{"formula": "tetragonal HfZrB2", "sg": "#123", "xc": "DFT-PBEsol", "elastic constant C13 [GPa]": 61.51, "elastic constant C33 [GPa]": 406.2, "elastic constant C44 [GPa]": 52.04, "Poisson's ratio (Hill average)": 0.288, "longitudinal speed of sound in a polycrystal [km/s]": 5.830, "transverse speed of sound in a polycrystal [km/s]": 3.180}
{"formula": "rhombohedral CsRbSn2O3", "sg": "#166", "xc": "DFT (LDA)", "elastic constant C13 [GPa]": 8.13, "elastic constant C33 [GPa]": 57.34, "elastic constant C44 [GPa]": 17.41, "Poisson's ratio (Hill average)": 0.214, "longitudinal speed of sound in a polycrystal [km/s]": 3.557, "transverse speed of sound in a polycrystal [km/s]": 2.147}
{"formula": "trigonal Sr2CdZnO2S2", "sg": "#156", "xc": "DFT-PBEsol", "elastic constant C13 [GPa]": 47.12, "elastic constant C33 [GPa]": 88.37, "elastic constant C44 [GPa]": 30.02, "Poisson's ratio (Hill average)": 0.311, "longitudinal speed of sound in a polycrystal [km/s]": 4.731, "transverse speed of sound in a polycrystal [km/s]": 2.478}
{"formula": "tetragonal NpSbSe", "sg": "#129", "xc": "DFT-PBEsol", "elastic constant C13 [GPa]": 29.00, "elastic constant C33 [GPa]": 141.4, "elastic constant C44 [GPa]": 46.00, "largest spin moment on one atom [μB]": 3.525, "Poisson's ratio (Hill average)": 0.245, "longitudinal speed of sound in a polycrystal [km/s]": 3.745}
{"formula": "tetragonal Li4RuO4", "sg": "#87", "xc": "DFT-r2SCAN", "elastic constant C13 [GPa]": 63.60, "elastic constant C33 [GPa]": 85.28, "elastic constant C44 [GPa]": 30.63, "largest spin moment on one atom [μB]": 1.684, "Poisson's ratio (Hill average)": 0.310, "longitudinal speed of sound in a polycrystal [km/s]": 5.995}
{"formula": "trigonal Yb2H3Br", "sg": "#164", "xc": "DFT-r2SCAN", "elastic constant C13 [GPa]": 20.86, "elastic constant C33 [GPa]": 104.9, "elastic constant C44 [GPa]": 38.36, "Poisson's ratio (Hill average)": 0.213, "longitudinal speed of sound in a polycrystal [km/s]": 3.504, "transverse speed of sound in a polycrystal [km/s]": 2.115}
{"formula": "trigonal Li3AgSc4Se8", "sg": "#164", "xc": "DFT-PBEsol", "elastic constant C13 [GPa]": 27.44, "elastic constant C33 [GPa]": 95.73, "elastic constant C44 [GPa]": 26.38, "Poisson's ratio (Hill average)": 0.258, "longitudinal speed of sound in a polycrystal [km/s]": 4.531, "transverse speed of sound in a polycrystal [km/s]": 2.587}
{"formula": "Sc2SSe2", "sg": "R3m", "xc": "vdW-DF2", "elastic constant C13 [GPa]": 10.91, "elastic constant C33 [GPa]": 37.05, "elastic constant C44 [GPa]": 6.28, "Poisson's ratio (Hill average)": 0.281}
{"formula": "hexagonal TaHg3", "sg": "#187", "xc": "DFT-HSE06", "elastic constant C13 [GPa]": 71.30, "elastic constant C33 [GPa]": 152.4, "elastic constant C44 [GPa]": 38.28, "Poisson's ratio (Hill average)": 0.334, "longitudinal speed of sound in a polycrystal [km/s]": 3.099, "transverse speed of sound in a polycrystal [km/s]": 1.549}
{"formula": "tetragonal FeCoPd6", "sg": "#123", "xc": "rVV10", "elastic constant C13 [GPa]": 139.7, "elastic constant C33 [GPa]": 213.0, "elastic constant C44 [GPa]": 87.01, "largest spin moment on one atom [μB]": 3.295, "magnetocrystalline anisotropy (positive for an easy axis) [meV/atom]": -0.006, "magnetocrystalline anisotropy per volume (positive for an easy axis) [MJ/m³]": -0.060}
{"formula": "tetragonal Co4CuIn3", "sg": "#123", "xc": "DFT-r2SCAN", "elastic constant C13 [GPa]": 100.3, "elastic constant C33 [GPa]": 175.6, "elastic constant C44 [GPa]": 76.91, "largest spin moment on one atom [μB]": 1.772, "Poisson's ratio (Hill average)": 0.306, "longitudinal speed of sound in a polycrystal [km/s]": 4.630}
{"formula": "tetragonal RbTl2TaSe4", "sg": "#121", "xc": "DFT-PBEsol", "elastic constant C13 [GPa]": 7.75, "elastic constant C33 [GPa]": 31.27, "elastic constant C44 [GPa]": 2.57, "Poisson's ratio (Hill average)": 0.372, "longitudinal speed of sound in a polycrystal [km/s]": 2.057, "transverse speed of sound in a polycrystal [km/s]": 0.930}
{"formula": "ScAgSe2", "sg": "P3m1", "xc": "DFT-PBEsol", "elastic constant C13 [GPa]": 56.81, "elastic constant C33 [GPa]": 106.5, "elastic constant C44 [GPa]": 11.36, "Poisson's ratio (Hill average)": 0.384, "longitudinal speed of sound in a polycrystal [km/s]": 4.010, "transverse speed of sound in a polycrystal [km/s]": 1.741}
{"formula": "trigonal Sr2CN2H2", "sg": "#164", "xc": "DFT-r2SCAN", "elastic constant C13 [GPa]": 33.21, "elastic constant C33 [GPa]": 99.47, "elastic constant C44 [GPa]": 3.38, "Poisson's ratio (Hill average)": 0.387, "longitudinal speed of sound in a polycrystal [km/s]": 4.625, "transverse speed of sound in a polycrystal [km/s]": 1.988}
{"formula": "trigonal BaPb2Te3", "sg": "#164", "xc": "DFT-PBEsol", "elastic constant C13 [GPa]": 32.64, "elastic constant C33 [GPa]": 58.75, "elastic constant C44 [GPa]": 37.02, "Poisson's ratio (Hill average)": 0.268, "longitudinal speed of sound in a polycrystal [km/s]": 3.110, "transverse speed of sound in a polycrystal [km/s]": 1.750}
{"formula": "tetragonal CsK3S2", "sg": "#115", "xc": "DFT-PBEsol", "elastic constant C13 [GPa]": 11.59, "elastic constant C33 [GPa]": 33.17, "elastic constant C44 [GPa]": 4.96, "Poisson's ratio (Hill average)": 0.330, "longitudinal speed of sound in a polycrystal [km/s]": 3.410, "transverse speed of sound in a polycrystal [km/s]": 1.717}